{"formula": "TiSiC2", "sg": "P-4m2, #115", "xc": "PET-OMat-S+D3(BJ) (machine-learned potential)", "ΔE_mix vs. F-43m SiC and F-43m TiC [meV/atom]": 189.5}